Computed values

Co23BeO24 (Cm) by r²SCAN+U → cell volume per atom 9.6 Å³/atom
MgMoS4 (C2/m) by vdW-DF3-opt2 → net magnetic moment μ 0.00 Bohr magnetons per atom
Ir4YB4 (P4_2/n) by r²SCAN → enthalpy of formation -0.62 eV/atom
ThSi (Fm-3m) by r²SCAN+rVV10 → shear modulus 46 GPa, Young's modulus E 117 GPa
ZrHfN2IBr (Pm) by r²SCAN → cell volume per atom 24.0 Å³/atom
lacunar spinel V4GaS8 (100) (F-43m) by RPBE (remark: on (100), nearest to V) → RPBE activation energy for CO2 dissociation from the gas phase 2.24 eV, DFT-RPBE transition state energy for dissociative chemisorption of CO2 2.24 eV, RPBE energy of CO2 fragments coadsorbed on neighboring sites 0.74 eV
Pb2ZrTiO6 (P4mm) by HSE → calculated energy gap 3.46 eV
antifluorite Sr2Si (111) by the study of adsorption in HSE06+D4 (starting from r²SCAN's structures) → energy change on sulfur adsorption using the HSE06 hybrid functional with Grimme's D4 dispersion -2.37 eV